Computed values

r2SCAN+rVV10 run on α-cristobalite SiO2(101) with 4.9 single silanols per nm², band of the torsion of OH bonded to Si (mixed with the bend of MoH bonded to two N and O; the 2nd highest in wavenumber of 3 such; one mode per cell) at the reacting site after the step O-Mo(NMe2)3* → O-MoH(NMe2)2* + MeN=CH2 (earlier: Mo(NMe2)4 binds at O-H and loses NMe2 as HNMe2), 1.6 nm² cell (remark: not checked against measurements; the product may have lower forms) finished: IR intensity per cell from the dynamic dipole normal to the surface = 0.0 km/mol